DFT results

Crystal & Functional & Remark & Real part of the refractive index at 633 nm \\
\hline
non-crystalline Si0.229B0.257N0.514:H (30 at.% H, density 2.708 g/cm³) & r2SCAN with HSE06's shift & a learned potential made the glass; this method failed a lab check: refractive index & 2.169 \\
amorphous In59Si28Ga13 oxide & r2SCAN with HSE06's shift & a learned potential made the glass & 1.886 \\